According to r2SCAN+rVV10, N-doped monoclinic HfO₂ (P21/c) with N on 3.12% of anion sites and charge-compensating vacancies on 1.56% of O sites (lattice-matched to the (001) plane of the polar phase at 0% biaxial strain, in its own lowest-energy orientation, Hf₃₂O₆₁N₂ supercell) has an effective coordination number of Hf of 6.6, a mean bond length of Hf of 2.124 Å, an effective coordination number of N of 3.8, a mean bond length of N of 2.122 Å, an effective coordination number of O of 3.4 and a mean bond length of O of 2.124 Å.
According to HSE, a nearest-neighbor N_{O}–Al_{Ge} pair in hexagonal germania (lowest-energy configuration for each charge state) (remark: its two charges lie on unlike sites or axes; not checked against measurements) has a transition level above valence band (+1/0) of 2.16 eV.
According to HISS, a vanadium atom occupying a Hf lattice site in zircon-type hafnium orthosilicate (M_tot = 2 μ_B at q = -1, M_tot = 3 μ_B at q = -2) (remark: such values missed their lab check) has an emission width at 0 K (electron capture at charge -1) of 0.66 eV and an emission width at 0 K (hole capture at charge -2) of 0.56 eV.
According to ωB97X-D3(BJ), the activated complex in the gas-phase protolytic reaction between Si(CH₃)₄ and PH₃ that yields CH₃Si(CH₃)₂PH₂ and CH₄ (on the singlet potential energy surface) has a magnitude of the imaginary frequency of 1003 cm-1, a Si-H distance (additional bond between the two reactants) of 1.73 Å, a Si-H Mayer bond order (additional bond between the two reactants) of 0.25 and a total Hirshfeld charge on the first reactant's atoms of 0.21 e.